Simulation summary

formula; space group; system; method; result
Mo9H11; R-3m; -; r2SCAN meta-GGA; "G 144 GPa; elastic modulus 364 GPa"
GdAgZnP2; P3m1, trigonal; -; r2SCAN meta-GGA; "G 40 GPa; elastic modulus 103 GPa"
Ti2B2C; R-3m; -; DFT (PBE); "G 225 GPa; elastic modulus 518 GPa"
Sc2ClF5; Amm2, orthorhombic; -; r²SCAN+rVV10; "G 19.5 GPa; elastic modulus 52.2 GPa"
HoBi2O4Br; P4/mmm, tetragonal; -; DFT (PBE); "G 35 GPa; elastic modulus 90 GPa"
CoZnGe; Imm2; -; r2SCAN meta-GGA; "G 64 GPa; elastic modulus 166 GPa"
TaNi3Ga2; P-3m1; -; r2SCAN meta-GGA; "G 52 GPa; elastic modulus 143 GPa"
K2NaMnF6; P4/mnc, tetragonal; -; r²SCAN+U; "G 25.5 GPa; elastic modulus 65 GPa"
CuTaS2; Pnma, orthorhombic; -; r2SCAN meta-GGA; "G 62 GPa; elastic modulus 156 GPa"
cubic potassium antimonide; -; -; r²SCAN+rVV10; "G 9 GPa; elastic modulus 22 GPa"
Zr6CoIn2; P-62m, hexagonal; -; r2SCAN meta-GGA; "G 52 GPa; elastic modulus 133 GPa"
MnGa2Se4 (manganese gallium selenide); I-4, tetragonal; -; r²SCAN+rVV10; "G 22 GPa; elastic modulus 56 GPa"
PbMnO3 (lead manganite); P6_3/mmc, hexagonal; -; DFT (PBE); "G 54 GPa; elastic modulus 142 GPa"
FeAlO3; R3c, rhombohedral; -; r²SCAN+U; "G 122 GPa; elastic modulus 312 GPa"
YZrPd2; Fm-3m, cubic; -; DFT (PBE); "G 23 GPa; elastic modulus 64 GPa"
KTaWN4; I-4, tetragonal; -; r²SCAN+rVV10; "G 11 GPa; elastic modulus 30 GPa"
Zr2SnS6; P-31m; -; r²SCAN+rVV10; "G 21 GPa; elastic modulus 52 GPa"
Re3N; P-6m2, hexagonal; NM calculation; r2SCAN meta-GGA; "G 221 GPa; elastic modulus 564 GPa"
LaYNi2C4; Amm2, orthorhombic; -; r2SCAN meta-GGA; "G 94 GPa; elastic modulus 234 GPa"
ThTe (thorium monotelluride); P-6m2, hexagonal; -; r2SCAN meta-GGA; "G 40 GPa; elastic modulus 102 GPa"
Ti2V3N2H4; I4/mmm, tetragonal; -; DFT (PBE); "G 108 GPa; elastic modulus 276 GPa"
K2Zr(BO3)2; R-3m, rhombohedral; -; r²SCAN+rVV10; "G 40 GPa; elastic modulus 103 GPa"
AlAsO4 (aluminum arsenate); Cmmm, orthorhombic; -; DFT (PBE); "G 137 GPa; elastic modulus 334 GPa"
K3Hg2In3O8; P-1; -; r2SCAN meta-GGA; "G 27 GPa; elastic modulus 70 GPa"
Sc2BC2; I4/mmm; -; r2SCAN meta-GGA; "G 77.7 GPa; elastic modulus 198 GPa"
RbCoGe2O6; C2/c; -; r²SCAN+rVV10; "G 44 GPa; elastic modulus 114 GPa"
RbAu3Te2; P-3m1, trigonal; -; r²SCAN+rVV10; "G 7 GPa; elastic modulus 19 GPa"
ZnMo3S4; P1, triclinic; -; r2SCAN meta-GGA; "G 45 GPa; elastic modulus 116 GPa"
ScCo2C2; P6_3/mmc, hexagonal; -; r2SCAN meta-GGA; "G 119 GPa; elastic modulus 305 GPa"
Tm2Pd3PtSn2; R3m, rhombohedral; -; DFT (PBE); G 21.9 GPa
perovskite-type LuRh3B; -; -; r2SCAN meta-GGA; "G 100.4 GPa; elastic modulus 259 GPa"
ScCrB3; Cmcm, orthorhombic; -; r2SCAN meta-GGA; "G 194 GPa; elastic modulus 429 GPa"